Calculated properties

γ-Ti3O5 (C2/c), Be substituting for O (site 1 of 3), 1 in 20 by r2SCAN (remark: doubtful: a label or description may not fit the structure that was computed) → mean distance from the doped site to its 4 nearest neighbours 1.867 Å
HfTiTe4 (Imma), Hf-site Nb, substitution level 1/4 by HSE06 → density of states within about 0.4 eV of the Fermi level 0.319 states/eV per atom
MgGaNO (Pca21) by HSE06 → lattice constant a 5.606 Å, lattice constant b 6.446 Å, lattice constant c 5.189 Å, density 4.393 g/cm³, mean distance to the nearest neighbour 1.945 Å, shortest distance between two atoms 1.917 Å
PtPd3P (C2/m) by r2SCAN → mean distance from P to its 8 nearest neighbours 2.407 Å
FePt2 (I4/mmm), (001) face, 11.3 Å slab by HSE06 → calculated band gap 0.00 eV
Ni6Sb (P4/mmm), Co substituting for Ni (site 2 of 3), 1 in 24 by r2SCAN → density of states within about 0.4 eV of the Fermi level 0.945 states/eV per atom, spin polarisation near the Fermi level -57.26 %, net spin moment of the cell 13.39 μB, largest spin moment on one atom 2.124 μB
PtTa2Se6 (C2/m) by r2SCAN+rVV10 → volume 22.3 Å³/atom
InGaNAs (Cm), N-site P (next to 1 Ga and 3 In), substitution level 1/8 by r2SCAN → lattice constant a 14.01 Å, lattice constant b 3.778 Å, lattice constant c 6.605 Å, mean distance from the doped site to its 4 nearest neighbours 2.464 Å, change in volume per atom 3.361 %
CdZn2O3 (P2_1), neutral Zn vacancy (site 1 of 2), relative to the pure elements, supercell of 24 atoms by PBEsol → defect formation energy 5.53 eV
MgCd2Hg2S5 (Imm2), (100) face, 6.2 Å slab by HSEsol → electron affinity 4.14 eV
Cd2HgSSe2 (I-4m2), (100) face, 8.5 Å slab by TASK → electron affinity 3.88 eV
Ta2W3C5 (P-6m2) by r2SCAN+D3(BJ)-ATM → density of states within about 0.4 eV of the Fermi level 0.398 states/eV per atom
RbKAuAs (Ama2), (110) face, 9.7 Å slab by HSE06 → calculated smallest direct gap 0.776 eV
HfZr2TiN4 (P4mm), (110) surface, 6.7 Å film by optB88-vdW (remark: doubtful) → density of states within about 0.2 eV of the Fermi level 0.397 states/eV per atom
Pt5Ge (C2/m), (110) face, 13.4 Å slab by r2SCAN → mean distance to the nearest neighbour 2.529 Å, distance between the film's outermost nuclei 11.60 Å, shortest distance between two atoms 2.478 Å
Zr6Bi2SbO6 (Fmmm) by r2SCAN → density 8.119 g/cm³, mean distance to the nearest neighbour 2.381 Å, lattice constant a 5.302 Å, lattice constant b 11.48 Å, lattice constant c 15.90 Å, mean distance from Bi to its 22 nearest neighbours 3.445 Å
BaCa (P4/nmm), (100) face, 7.0 Å slab by PBEsol → work function 2.55 eV
V2AlN (R-3m), neutral native N interstitial, 28-atom host supercell by r2SCAN → density of states within about 0.4 eV of the Fermi level 0.767 states/eV per atom
ScGaSi2O7 (C2) by PBEsol → bulk modulus 171 GPa
PdCu3Au (Cm) by EAM (force field) → volume 13.6 Å³/atom
TiRuNiPt (Pmmm) by PBEsol → density of states within about 0.4 eV of the Fermi level 0.903 states/eV per atom
MnOF2 (P21/c) by SevenNet-0 (machine-learned potential) → volume 14.3 Å³/atom
β-mercury sulfide, Hg-site Ag, substitution level 1/27 by PBEsol → substitution energy 0.74 eV
CdGa5Al5O16 (Cm), Zn substituting for Ga (site 3 of 4), 1 in 5 by r2SCAN → net spin moment of the cell 1 μB, largest spin moment on one atom 0.215 μB